DFT results

* S-decorated O vacancy near the interface of amorphous SiO2 on amorphous InGaZnO4 (interface model 2), 0.5 Å into the amorphous InGaZnO4 from interface 2: HSE06 hybrid DFT (remark: one site in one model; not checked against measurements) binding energy of S relative to a free S atom (positive if bound), charge state +1 before and after binding 3.20 eV, binding energy of S relative to a free S atom (positive if bound), charge state 0 before and after binding 4.34 eV